First-principles data

Crystal  Space group  Functional  Remark  MgZn2Ge3As6–MgCd2Ge3As6 mixing energy (C2 endmembers as reference) [meV/atom]
MgZnCdGe3As6  P1  optB86b-vdW  doubtful: it includes the strain energy of another functional's geometry  3.072